Calculated properties

## Sc$_7$Rh$_2$Se$_2$ (010) surface in Imm2, slab thickness = 21.0 Å
HSE06 hybrid DFT results
remark: doubtful: it includes the strain energy of another functional's geometry
surface energy σ: 1.83 J/m^2

## SrMgCu$_2$Si$_2$ in P-3m1, neutral $\mathrm{H_{i}}$ center, supercell of 24 atoms
WC results
N(E) within ~0.4 eV of E$_F$: 0.356 states/eV per atom

## ordered Mg$_{0.5}$Zn$_{0.5}$Hf$_2$ (110) surface in P4/mmm, slab thickness = 8.9 Å
HSEsol results
calculated VBM–CBM gap: 0.00 eV

## HPbOI in C2/m, ultrathin sheet, 2L
HISS results
calculated minimum vertical band gap: 3.266 eV

## InAu$_2$Sb in P4/mmm
HSE06 hybrid DFT results
N(E) within ~0.4 eV of E$_F$: 0.346 states/eV per atom

## VMo3 in Fm-3m
PET-OMat-S (machine-learned potential) results
average volume per atom: 15.2 Å³/atom

## NbWS$_4$ in P1, neutral $\mathrm{H_{i}}$ center, supercell of 36 atoms
HSE06+D3(BJ) results
N(E) within ~0.4 eV of E$_F$: 0.271 states/eV per atom

## Ta3Nb2VC6 in C2/m, (010) surface, 14.0 Å film
BEEF-vdW results
WF: 4.12 eV